Calculations on NbCu₃Al (Cmcm) with WC yield a density of states N(E) averaged over approximately E_F ± 0.2 eV of 0.465 states/eV per atom. With DFT (PBEsol), we obtain for Ti₃Cr₂C₂N₃ (I4mm) a theoretical E_gap of 0.00 eV. Calculations on FeAu (R3̄m) (NM calculation) with DFT-LDA yield a theoretical E_gap of 0.00 eV. Calculations on Ru6Al5P (Immm) with DFT (PBEsol) yield a density of states N(E) averaged over approximately E_F ± 0.4 eV of 0.585 states/eV per atom, a polycrystalline shear modulus in the Voigt-Reuss-Hill approximation of 119.0 GPa, a Hill-averaged Young's modulus of 304.6 GPa, a ν_H of 0.280, a polycrystalline longitudinal sound velocity of 6.855 km s⁻¹ and a polycrystalline transverse sound velocity of 3.791 km s⁻¹.